First-principles data

elpasolite Cs2KGaF6 / r²SCAN / valence-band separation Ev1 − Ev2: 0.00 eV